{"compound": "(100)-oriented monoclinic Cd₆S₅Te surface", "space_group": "#5", "system": "slab thickness = 12.6 Å", "method": "r2SCAN meta-GGA", "CBM depth below vacuum [eV]": 4.25}
{"compound": "MgCd2Zn3S6", "space_group": "Cm", "system": "neutral F interstitial, 36-atom cell, from the pure elements", "method": "SevenNet-l3i5 (machine-learned potential)", "formation energy E_f [eV]": -2.74}
{"compound": "Rb2Mo3As3", "space_group": "P-6m2", "system": "neutral Rb vacancy (site 1 of 2), 32-atom cell", "method": "r2SCAN meta-GGA", "mean outward relaxation of the nearest neighbours around the defect [Å]": 0.018, "maximum host-atom displacement [Å]": 0.121}
{"compound": "(101̄0)-oriented hexagonal Au₂Cu₃In surface", "space_group": "#189", "system": "slab thickness = 8.5 Å", "method": "optPBE-vdW", "remark": "doubtful: it includes the strain energy of another functional's geometry", "surface energy [J/m^2]": 0.99}
{"compound": "cubic TaMo₃C₄", "space_group": "#221", "method": "r2SCAN meta-GGA", "atomic volume [Å³/atom]": 10.6}
{"compound": "(010)-oriented monoclinic ordered GaP₀.₅As₀.₅ surface", "space_group": "#11", "system": "slab thickness = 5.9 Å", "method": "HSE06 hybrid DFT", "calculated minimum vertical band gap [eV]": 0.599, "measured": "GaP0.5As0.5 (alloy, F-43m): smallest direct gap 2.04 eV (polycrystal, 1e+17 carriers per cm³, 300 K, electroreflectance)"}
{"compound": "(110)-oriented tetragonal Y₂IrIn surface", "space_group": "#123", "system": "slab thickness = 7.3 Å", "method": "r²SCAN+SOC", "WF [eV]": 3.59}
{"compound": "tetragonal LiYB₄H₁₆", "space_group": "#111", "system": "neutral fluorine in an interstitial position, 44-atom supercell, elemental reference states", "method": "r2SCAN meta-GGA", "remark": "doubtful: it includes the strain energy of another functional's geometry", "formation energy E_f [eV]": -0.63}
{"compound": "Sc3Zr2N4", "space_group": "R-3m", "system": "(10-11) surface, 8.3 Å film", "method": "r²SCAN+SOC", "WF [eV]": 3.66}
{"compound": "tetragonal Ca₂Pt₇CuP₃", "space_group": "#119", "system": "neutral hydrogen in an interstitial position, 26-atom supercell, elemental reference states", "method": "r2SCAN meta-GGA", "formation energy E_f [eV]": 0.58}
{"compound": "Ti6Bi2N", "space_group": "P-3m1", "method": "HSE12", "near-Fermi-level density of states (DOS, window half-width ≈ 0.4 eV) [states/eV per atom]": 0.554}
{"compound": "rhombohedral In₂Ga₅P₃Sb₄", "space_group": "#160", "system": "germanium-on-antimony substitution (site 1 of 4), 8.33% Ge-doped", "method": "PBEsol+D3(BJ)", "calculated energy gap between occupied and unoccupied states [eV]": 0.000}
{"compound": "(001)-oriented orthorhombic Hf₆Fe₅Ni surface", "space_group": "#71", "system": "slab thickness = 6.6 Å", "method": "mBEEF", "remark": "doubtful", "WF [eV]": 4.25}
{"compound": "tetragonal LaGe₂NbO₈", "space_group": "#82", "method": "r2SCAN meta-GGA", "lattice parameter a [Å]": 4.930, "lattice parameter c [Å]": 11.21}
{"compound": "rhombohedral Tl₂MnGeCl₆", "space_group": "#148", "method": "DFT (PBEsol)", "remark": "not the ground state", "total magnetic moment per atom [μB/atom]": 0.50}
{"compound": "cubic perovskite SrFeO₃", "space_group": "#221", "method": "PBEsol+DMFT", "maximum dynamically screened moment of a d shell in the paramagnetic state [μ_B]": 3.704, "maximum equal-time d-shell moment [μ_B]": 3.871}
{"compound": "SrPt4P6", "space_group": "C2/c", "system": "La substituting for Sr, 1 in 4", "method": "r2SCAN meta-GGA", "calculated widest band gap in the vicinity of the Fermi level [eV]": 0.483, "calculated energy gap between occupied and unoccupied states [eV]": 0.000}
{"compound": "orthorhombic HfNb₅Mn₄Ru₂", "space_group": "#44", "system": "middle impurity pair", "method": "DFT (PBEsol)", "near-Fermi-level density of states (DOS, window half-width ≈ 0.4 eV) [states/eV per atom]": 0.626, "energy change ΔE on forming the pair from isolated defects [eV]": -0.231}
{"compound": "tetragonal WO₃", "space_group": "#129", "system": "platinum-on-tungsten substitution, 1 out of 8", "method": "HSE06 hybrid DFT", "calculated widest band gap in the vicinity of the Fermi level [eV]": 1.566, "calculated energy gap between occupied and unoccupied states [eV]": 0.295, "total spin moment per cell [μ_B]": 2, "largest single-site spin moment (m_max) [μ_B]": 0.836, "measured": "undoped WO3 (phase not stated): band gap 2.6 eV (direct)"}
{"compound": "Lu2TlF7", "space_group": "Cmmm", "system": "(100) surface, 13.7 Å film", "method": "DFT (PBEsol)", "CBM depth below vacuum [eV]": 2.45}
{"compound": "tetragonal Fe₆GaGe", "space_group": "#123", "method": "r2SCAN meta-GGA", "lattice parameter a [Å]": 3.648, "lattice parameter c [Å]": 7.293}
{"compound": "(110)-oriented tetragonal ordered Sr₀.₇₅Ca₀.₂₅S surface", "space_group": "#123", "system": "slab thickness = 11.8 Å", "method": "r²SCAN+D3(BJ)-ATM", "calculated VBM–CBM gap [eV]": 2.93}
{"compound": "(101̄0)-oriented rhombohedral Bi₂AsTe surface", "space_group": "#166", "system": "slab thickness = 6.5 Å", "method": "DFT (PBEsol)", "remark": "doubtful", "near-Fermi-level density of states (DOS, window half-width ≈ 0.2 eV) [states/eV per atom]": 0.439}
{"compound": "monoclinic Sn₃Ge₄Se₂Te₅", "space_group": "#8", "method": "HSE06 hybrid DFT", "calculated widest band gap in the vicinity of the Fermi level [eV]": 0.384, "calculated energy gap between occupied and unoccupied states [eV]": 0.384}
{"compound": "epsilon-In₂S₃", "system": "arsenic-on-sulfur substitution, 1 out of 18", "method": "HSE06 hybrid DFT", "calculated widest band gap in the vicinity of the Fermi level [eV]": 0.600, "calculated energy gap between occupied and unoccupied states [eV]": 0.600, "total spin moment per cell [μ_B]": 1, "largest single-site spin moment (m_max) [μ_B]": 0.330, "measured": "undoped In2S3 (β, I41/amd): band gap 2.0 eV (direct)"}
{"compound": "monoclinic ScGeSbTe₄", "space_group": "#8", "system": "neutral scandium vacancy (site 2 of 2), 42-atom simulation cell", "method": "MS-B86bl", "calculated widest band gap in the vicinity of the Fermi level [eV]": 0.320, "calculated energy gap between occupied and unoccupied states [eV]": 0.000}
{"compound": "HfGeN2O", "space_group": "Cm", "method": "HSE06 hybrid DFT", "calculated widest band gap in the vicinity of the Fermi level [eV]": 3.565, "calculated energy gap between occupied and unoccupied states [eV]": 3.565}
{"compound": "tetragonal ordered Ge₀.₅Si₀.₅O₂", "space_group": "#113", "system": "neutral oxygen vacancy (next to 1 Ge and 2 Si), 24-atom supercell, elemental reference states", "method": "MS2", "remark": "doubtful: it includes the strain energy of another functional's geometry", "formation energy E_f [eV]": 5.25}
{"compound": "trigonal Y₃Ag₂Al", "space_group": "#164", "method": "MS-B86bl", "near-Fermi-level density of states (DOS, window half-width ≈ 0.4 eV) [states/eV per atom]": 0.723}
{"compound": "trigonal Rb₃NaW₂O₈", "space_group": "#164", "system": "hydrogen-on-oxygen substitution (2-fold site), 1 out of 16", "method": "HSE06 hybrid DFT", "remark": "doubtful: it includes the strain energy of another functional's geometry", "substitution energy [eV]": 4.93}
{"compound": "Li6AsSb", "space_group": "P-6m2", "system": "neutral F interstitial, 24-atom cell", "method": "HSE06 hybrid DFT", "calculated widest band gap in the vicinity of the Fermi level [eV]": 0.992, "calculated energy gap between occupied and unoccupied states [eV]": 0.000}
{"compound": "tetragonal Sc₂InAlN₄", "space_group": "#123", "system": "neutral scandium vacancy, 32-atom supercell, elemental reference states", "method": "r²SCAN+rVV10", "remark": "doubtful: it includes the strain energy of another functional's geometry", "formation energy E_f [eV]": 9.93}